Within r2SCAN+SOC, a neutral Rh vacancy in SrRhGe2Si (I4mm) (45-atom cell, from the pure elements) (remark: doubtful: it includes the strain energy of another functional's geometry) is found to have a defect formation energy of 2.5 eV.